Q: What does r²SCAN with HSE06's shift give for amorphous Ta51Hf19Si16Sr14 oxide (remark: a learned potential made the glass)?
A: The calculated Tauc-plot optical bandgap is 4.99 eV and the n at 633 nm is 1.925.

Q: What does r²SCAN+rVV10 give for amorphous 60.6HfO<sub>2</sub>–14.3Al<sub>2</sub>O<sub>3</sub>–25.1ZrO<sub>2</sub> (mol%) (remark: a learned potential made the glass)?
A: The density (d) is 7.302 g/cm³, the Young's modulus is 149 GPa, the mean coordination of the cations is 6.05, the average nearest-neighbor bond length is 2.057 Å and the energy of formation is -3.59 eV atom⁻¹.

Q: What does r²SCAN with HSE06's shift give for amorphous Zr<sub>0.8</sub>Mg<sub>0.12</sub>Sr<sub>0.08</sub>O<sub>1.643</sub>N<sub>0.105</sub> (remark: a learned potential made the glass)?
A: The calculated Tauc-plot optical bandgap is 4.16 eV and the n at 633 nm is 2.177.

Task: estimate the r²SCAN+rVV10 result for amorphous 70Al<sub>2</sub>O<sub>3</sub>–30Ta<sub>2</sub>O<sub>5</sub> (mol%) (remark: a learned potential made the glass).
Answer: density (d) 5.151 g/cm³, Young's modulus 131 GPa, mean coordination of the cations 4.94, average nearest-neighbor bond length 1.869 Å and energy of formation -3.14 eV atom⁻¹

Q: What does r²SCAN+rVV10 give for amorphous 31.7B<sub>2</sub>O<sub>3</sub>–56.1SiO<sub>2</sub>–12.2P<sub>2</sub>O<sub>5</sub> (mol%) (remark: a learned potential made the glass)?
A: The density (d) is 2.129 g/cm³, the Young's modulus is 41.1 GPa, the mean coordination of the cations is 3.62, the average nearest-neighbor bond length is 1.511 Å and the energy of formation is -2.64 eV atom⁻¹.

Q: What does r²SCAN give for amorphous As<sub>36</sub>Sb<sub>28</sub>S<sub>19</sub>Se<sub>17</sub> (remark: a learned potential made the glass)?
A: The static dielectric constant ε<sub>0</sub> is 22.3.

Task: estimate the r²SCAN with HSE06's shift result for amorphous Zr<sub>0.93</sub>La<sub>0.07</sub>O<sub>0.983</sub>N<sub>0.655</sub> (remark: a learned potential made the glass).
Answer: calculated Tauc-plot optical bandgap 3.20 eV and n at 633 nm 2.491

Q: What does a learned potential give for amorphous Sb24Si11.5Se64.5?
A: The mass per unit volume is 4.431 g/cm³ and the atomic number density ρ<sub>0</sub> is 32.00 atoms/nm³.

Task: estimate the r²SCAN result for amorphous Si<sub>0.72</sub>Ta<sub>0.17</sub>Y<sub>0.11</sub>O<sub>1.236</sub>N<sub>0.53</sub> (remark: a learned potential made the glass).
Answer: calculated E<sub>g</sub> including tail states 2.56 eV

Task: estimate the r²SCAN with HSE06's shift result for amorphous Sb<sub>17</sub>Ge<sub>9</sub>Se<sub>64</sub>Te<sub>10</sub> (remark: a learned potential made the glass).
Answer: n at 1550 nm 3.104

Task: estimate the r²SCAN with HSE06's shift result for amorphous 40.8ZrO<sub>2</sub>–36.6HfO<sub>2</sub>–17.8TiO<sub>2</sub>–4.7La<sub>2</sub>O<sub>3</sub> (mol%) (remark: a learned potential made the glass).
Answer: calculated Tauc-plot optical bandgap 4.51 eV and n at 633 nm 2.165

Task: estimate the r²SCAN+rVV10 result for amorphous 11.7Bi<sub>2</sub>O<sub>3</sub>–11.2SiO<sub>2</sub>–77.1TeO<sub>2</sub> (mol%) (remark: a learned potential made the glass).
Answer: density (d) 5.928 g/cm³, Young's modulus 41.5 GPa, mean coordination of the cations 4.43, average nearest-neighbor bond length 2.053 Å and energy of formation -1.34 eV atom⁻¹

Task: estimate the r²SCAN+rVV10 result for amorphous Al<sub>0.38</sub>Hf<sub>0.33</sub>Si<sub>0.29</sub>O<sub>0.813</sub>N<sub>0.665</sub> (remark: a learned potential made the glass).
Answer: density (d) 5.679 g/cm³, Young's modulus 169 GPa, mean coordination of the cations 4.83, average nearest-neighbor bond length 1.939 Å and energy of formation -2.39 eV atom⁻¹

Task: estimate the r²SCAN result for amorphous Al68Zr19Si13 oxide (remark: a learned potential made the glass).
Answer: static dielectric constant ε<sub>0</sub> 9.85

Q: What does r²SCAN+rVV10 give for amorphous Al55Ti29La16 oxide (remark: a learned potential made the glass)?
A: The density (d) is 3.986 g/cm³, the Young's modulus is 113 GPa, the mean coordination of the cations is 5.19, the average nearest-neighbor bond length is 2.008 Å and the energy of formation is -3.35 eV atom⁻¹.

Task: estimate the r²SCAN result for amorphous In37Zn34Sn29 oxide (remark: a learned potential made the glass).
Answer: static dielectric constant ε<sub>0</sub> 14.9